Simulation summary

Formula & Theory & Remark & Result \\
\hline
isolated platinum adatom on the (0001) surface of titanium subjected to 1.5% tensile biaxial strain & r2SCAN+rVV10 & not checked against measurements & hopping diffusion barrier in the easiest direction 0.192 eV \\
one Ti adatom on the Cu(110) surface biaxially compressed by 3% & PBEsol & not checked against measurements; the adatom is metastable, as it's lower once it enters or rearranges the surface & hopping diffusion barrier in the easiest direction 0.080 eV; hopping diffusion barrier in the second easiest direction 1.743 eV; barrier for exchange with a surface atom 0.080 eV \\
isolated aluminum adatom on the (110) surface of tungsten subjected to 3% tensile biaxial strain & RPBE & not checked against measurements & hopping diffusion barrier in the easiest direction 0.548 eV \\
individual Pt atom on the (100) surface of Ta & PBEsol & the same calculation in r2SCAN+rVV10 missed its lab check on barriers & hopping diffusion barrier in the easiest direction 1.442 eV; barrier for exchange with a surface atom 1.903 eV \\
a single Al adatom on Ag(100) & PBEsol & the same calculation in r2SCAN+rVV10 missed its lab check on barriers & hopping diffusion barrier in the easiest direction 0.624 eV; barrier for exchange with a surface atom 0.461 eV \\
single Ru adatom on the uncovered anatase TiO$_{2}$(101) surface & PBEsol & the same calculation in r2SCAN+rVV10 missed its lab check on barriers; it lies within the top layers, so is no ordinary adatom; assumes that the spin changes freely along the path & hopping diffusion barrier in the easiest direction 1.735 eV; hopping diffusion barrier in the second easiest direction 2.290 eV \\
one Al adatom on the Rh(111) surface biaxially compressed by 1.5% & RPBE & not checked against measurements & hopping diffusion barrier in the easiest direction 0.168 eV \\
isolated titanium adatom on the (111) surface of aluminum subjected to 3% tensile biaxial strain & r2SCAN+rVV10 & not checked against measurements & hopping diffusion barrier in the easiest direction 0.187 eV; barrier for exchange with a surface atom 0.531 eV \\
a single Mn adatom on monolayer h-BN & HSE06//r2SCAN+rVV10 & the same calculation in r2SCAN+rVV10 missed its lab check on barriers & hopping diffusion barrier in the easiest direction 0.013 eV \\
a single Cr adatom on Si(111), with one F on each top Si atom & rev-vdW-DF2 & the same calculation in r2SCAN+rVV10 missed its lab check on barriers; an idealized termination & hopping diffusion barrier in the easiest direction 0.148 eV \\
single Zn adatom on θ-TaN(0001) where NH fills every position of the next N & rev-vdW-DF2 & the same calculation in r2SCAN+rVV10 missed its lab check on barriers; an idealized termination & hopping diffusion barrier in the easiest direction 0.010 eV \\
single Os adatom on uncoated TiN(100) & rev-vdW-DF2 & the same calculation in r2SCAN+rVV10 missed its lab check on barriers & hopping diffusion barrier in the easiest direction 0.730 eV \\
one Ag adatom on monolayer WSe$_{2}$ stretched biaxially by 3% & rev-vdW-DF2 & the same calculation in r2SCAN+rVV10 missed its lab check on barriers & hopping diffusion barrier in the easiest direction 0.062 eV \\
single Co adatom on one layer of pseudomorphic Cu on Pt(111) & PBEsol & not checked against measurements; it's partly embedded in the top layer; the added element's arrangement is assumed & hopping diffusion barrier in the easiest direction 0.230 eV \\